[DFT-HSE06] monoclinic Rb₂Zn₂O₃ [#11]: formation energy = -1.34 eV/atom